First-principles data

RhTa in contact with amorphous Al2O3
functional: DFT (r2SCAN)
remark: a learned potential made the glass
work function of the parted electrode: 4.17 eV
unrelaxed work of separation: 2.37 J/m²

Pt3Hf in contact with amorphous HfO2
functional: DFT (r2SCAN)
remark: a learned potential made the glass
work function of the parted electrode: 4.39 eV
unrelaxed work of separation: 2.33 J/m²

AuPb in contact with amorphous Al2O3
functional: DFT (r2SCAN)
remark: a learned potential made the glass
work function of the parted electrode: 3.75 eV
unrelaxed work of separation: 0.302 J/m²

Pt3Ni in contact with amorphous ZrO2
functional: DFT (r2SCAN)
remark: a learned potential made the glass
work function of the parted electrode: 5.24 eV
unrelaxed work of separation: 1.74 J/m²

Al on amorphous HfSiO4
functional: DFT (r2SCAN)
remark: a learned potential made the glass
work function of the parted electrode: 4.14 eV
unrelaxed work of separation: 1.37 J/m²

Mg3Sr in contact with amorphous HfSiO4
functional: DFT (r2SCAN)
remark: a learned potential made the glass
work function of the parted electrode: 2.70 eV

Au3Ba in contact with amorphous Al2O3
functional: DFT (r2SCAN)
remark: a learned potential made the glass
work function of the parted electrode: 2.16 eV
unrelaxed work of separation: 1.18 J/m²

Mg3Ir in contact with amorphous ZrO2
functional: DFT (r2SCAN)
remark: a learned potential made the glass
work function of the parted electrode: 3.29 eV

AuCu in contact with amorphous HfO2
functional: DFT (r2SCAN)
remark: a learned potential made the glass
work function of the parted electrode: 4.55 eV
unrelaxed work of separation: 0.907 J/m²

BaSi in contact with amorphous HfSiO4
functional: DFT (r2SCAN)
remark: a learned potential made the glass
work function of the parted electrode: 2.24 eV
unrelaxed work of separation: 2.14 J/m²